According to DFT (PBE), TiVSi4 (Amm2) (+3% [001] uniaxial strain) has a calculated band gap of 0.00 eV.
At the HSE06@PBE level, a sheet of CaSnO2 (under an in-plane biaxial strain of +0.8%) shows a calculated band gap of 2.64 eV.
At the r2SCANh level, ordered SrZr0.5Ti0.5O3 (I4/m) (at p = 6 GPa) shows a calculated band gap of 4.01 eV.
At the GW (G0W0@PBE) level, ordered Sn0.25Ge0.25Si0.5O2 (Pm) (biaxial ε∥ = +2%, (010) plane) shows a calculated band gap of 3.75 eV.